Simulation summary

## amorphous indium gallium zinc oxide (In:Ga:Zn = 1:1:4 in atomic ratio) with interstitial hydrogen, charge state -1, H bonded to Ga (1.59 Å) and In (2.21 Å), closest O 2.54 Å away from H
r2SCAN results
remark: a learned potential made the glass; this method's wavenumbers just missed their lab check
highest-frequency H vibrational mode (harmonic): 1802 cm⁻¹
net charge on H by Bader partitioning: -0.45 e

## polar orthorhombic (Pca21) HfO2 with W on 12.5% of the cation sites and compensating vacancies on 6.25% of the cation sites, stress-free, one quasi-random Hf26W4O64 cell, single domain, axis 1 the long one and 3 along the polarization as counted from fluorite
r²SCAN+rVV10 results
remark: not checked against measurements; uncertain, as one strain is very soft
d33: -2.9 pm/V
d31: -12.8 pm/V
d32: -1.8 pm/V
d15: -12.1 pm/V
d24: 5.3 pm/V

## wurtzite AlN co-doped with Mg (25% of cation sites) and W (8.33% of cation sites), 0 GPa, Al32Mg12W4N48 quasirandom supercell, single configuration
HSE06 results
remark: this method missed its lab check
calculated band gap Eg (counting any defect levels): 1.58 eV

## the gas-phase reaction Nb(NMe2)5 + H2 → NbH(NMe2)4 + HNMe2
r²SCAN-D4//PBE0-D3(BJ) results
remark: not checked against measurements
heat of reaction at 298 K (ΔH, negative if exothermic): 62.1 kJ mol⁻¹

## amorphous In-Zn oxide (In:Zn = 1:3), Zn atom (bonded to 4 O; 3.31 Å from the defect) at interstitial H (charge -1; as H on metal; nearest metals Zn at 1.7 Å, Zn at 1.7 Å, Zn at 2.9 Å, In at 2.9 Å and Zn at 3.1 Å)
HSE06 on r²SCAN geometries results
remark: such values missed their lab check; a learned potential made the glass; usually not the lowest form at this charge
electric quadrupole interaction constant C_Q(⁶⁷Zn): 19.3 MHz

## uncovered (111) face of rhodium, surface Rh atom (bonded to H and 9 Rh, and to Si of the adsorbate; 0.1 Å above the adsorbate-free surface's top heavy atom; one of 3 alike) beside reacted SiH3Cl (split into ClSi (on Rh) and 3 × H (on Rh)), adsorbate coverage of 1.01 per nm²
r²SCAN ΔSCF on r²SCAN+rVV10 geometries results
remark: its lab check passed, but had no case like this; other products may be lower
BE(Rh 3d5/2) relative to the Fermi edge with single-line experimental calibration: 307.06 eV
ΔBE(Rh 3d5/2) vs. the substrate peak: -0.16 eV
initial-state contribution to the Rh 3d5/2 core-level shift relative to the substrate peak: -0.43 eV
core-hole screening contribution to the Rh 3d5/2 BE shift relative to the substrate signal: 0.27 eV

## cubic zinc-blende AlN with 66.7% of the cations substituted by Sc, 0 GPa, Sc32Al16N48 quasirandom supercell, single configuration
r²SCAN+rVV10 results
a-axis length: 4.697 Å

## reaction TaN* → Ta* + N* on N-terminated ε-TaN(10-11)
harmonic transition-state theory on rev-vdW-DF2 results
remark: this method missed its lab check on barriers; the barrier may be far too high, as the path may not begin at the reactant's lowest pose
log10 of the rate constant of the forward reaction in s⁻¹ at 200 °C: -4.7
log10 of the rate constant of the forward reaction in s⁻¹ at 300 °C: -1.6
log10 of the rate constant of the forward reaction in s⁻¹ at 400 °C: 0.6
300 °C reverse rate constant per site at unit coverages, log10(k/s⁻¹): 9.3

## Hf0.5Zr0.5O2 (polar orthorhombic Pca2₁) doped with La on 6.25% of the cation sublattice and charge-balanced by vacancies on 1.56% of O sites, (111) thin film under 0% biaxial strain, one quasirandom Hf15Zr15La2O63 supercell
r²SCAN+rVV10 results
remark: not checked against measurements
a-axis length: 5.277 Å
b-axis length: 5.068 Å
lattice parameter c: 5.114 Å

## third transition state in the aqueous cleavage of the Si-Si bond of Si(OH)F2-SiH3 (a cluster model of silicon) by HF, 3 further explicit waters, etchant at 1 mol/L, associative path; at this point: 3 H transfers
ωB97M-V/SMD//B3LYP-D4 results
IAO atomic charge at the Si centre: 2.12 e
intrinsic atomic orbital (IAO) charge of the departing silicon: -0.14 e

## the 180° domain wall on (31-40) in wurtzite AlN, an IDB* with a kink every 3½ cells, whose step moves those kinks, at +1% biaxial strain across the polar axis
r2SCAN results
remark: not checked against measurements
σDW: 259.1 mJ/m²
Ea for one-step motion of the whole domain wall, per unit area: 133.9 mJ/m²
ΔP across the domain wall: 260.1 μC/cm²

## a-GaZnO (Ga:Zn = 1:5), Zn atom (bonded to 4 O at 1.92 to 2.05 Å), no defects, quench #2
r2SCAN results
remark: such values missed their lab check; a learned potential made the glass
electric quadrupole interaction constant C_Q(⁶⁷Zn): 22.2 MHz
electric field gradient asymmetry parameter: 0.36